Computed values

omeiite (OsAs2) (Pnnm, #58) was studied in r2SCANh, where its formation energy equals -0.34 eV/atom.

La2Au2Ti3O10 (Cmce, #64) was studied in hybrid DFT (HSE06), where its formation energy equals -2.75 eV/atom.

Within r2SCAN+U, GaIrV2O8 (C2/m, #12) is found to have a formation energy of -1.98 eV/atom.

Within DFT (r2SCAN), Sc2Hf2N3 (R-3m, #166) is found to have a formation energy of -1.83 eV/atom.